Calculated properties

Within DFT (PBEsol), (La, Al) co-substituted perovskite SrTiO3 (4 La on Sr sites and 4 Al on Ti sites per 8 formula units) (monoclinic Cc, single special quasirandom structure at zero stress, pseudocubic axes a ≤ b ≤ c) (remark: the same calculation in r2SCAN+rVV10 missed its lab check; omits the quantum motion that keeps real SrTiO3 non-polar) is found to have a soft-mode frequency along the a axis of 166 1/cm, a frequency of the soft mode polarized along b of 143 1/cm, a soft-mode frequency ωs in the c direction of 143 1/cm, a soft-mode fraction of the ionic dielectric constant along a of 0.35, a relative contribution of the soft mode to the lattice dielectric constant along b of 0.29 and a Δε_soft/ε_ion along c of 0.29.